the gas-phase ligand exchange TaH3Cp2 + AlH3 → TaH4Cp + AlH2Cp was studied in ωB97X-D3(BJ), where its R_Ta–C (reacting bond in reactant 1) equals 2.38 Å, its Mayer bond order of the reacting Ta-C bond in the first reactant equals 2.00, its net charge on the Ta atom in reactant 1 by Hirshfeld partitioning equals 0.25 e, its reacting Al-H bond distance in reactant 2 equals 1.59 Å, its Mayer bond index for the Al-H bond that reacts in the second reactant equals 0.95 and its Hirshfeld charge on Al in the second reactant equals 0.49 e.

the transition state of the gas-phase protolysis Ta(CH3)3Cl2 + PH3 → Ta(CH3)2(PH2)Cl2 + CH4 (singlet path) was studied in ωB97X-D3(BJ), where its bond-breaking Ta···C distance equals 2.36 Å, its Ta–C Mayer BO (bond being broken) equals 0.72, its bond-breaking H···P distance equals 1.66 Å, its H–P Mayer BO (bond being broken) equals 0.46, its incipient Ta–P bond distance equals 2.53 Å and its Mayer's bond order for the nascent tantalum-phosphorus bond equals 0.81.